Computed values

With hybrid DFT (HSE06), we obtain for the (010) surface of GaNbO4 (space group P2/c) (11.1 Å film) a theoretical minimum direct band gap of 4.364 eV. Calculations on the (100) surface of Mg2SnSiAs4 (space group I-4) (15.0 Å film) with hybrid DFT (HSE06) yield a theoretical minimum direct band gap of 1.596 eV. With r2SCAN+D3(BJ)+SOC, we obtain for Fr₂NaAsBr₆ (space group Fm-3m) a theoretical minimum direct band gap of 2.880 eV. With hybrid DFT (HSE06), we obtain for a (1 0 0)-oriented surface of cesium tin selenide (CsSnSe₃) (space group P-1) (film thickness 17.7 Å) a theoretical minimum direct band gap of 2.127 eV.